Computed values

| crystal | system | functional | remark | Arrhenius activation energy for reaction from the adsorbed state (250 °C) [eV] | base-10 logarithm of the unimolecular rate constant from the adsorbed state in s⁻¹ at 250 °C | log10(k<sub>rev</sub>/s⁻¹) at 250 °C | log10 of the fraction of impinging molecules that react at 250 °C |
|---|---|---|---|---|---|---|---|
| amorphous SiO<sub>2</sub> film surface with an areal OH density of 4.1/nm² | reaction [C4H7O2]* + Mo(CO)6 → [C4H7O2]Mo(CO)5* + CO at a full inhibitor layer of butanoic acid (bound by nPrCOOH + OH* → C4H7O2* + H2O; 3.4 per nm²), 10 Pa gas pressure, 1.45 nm² cell | transition-state theory on ωB97M-V//r2SCAN+rVV10 | not checked against measurements; an unconfirmed saddle; one patch of a glass that a learned potential made; the slab has a lower form; with estimated vibrations | 0.90 | 4.1 | 10.6 | -7.7 |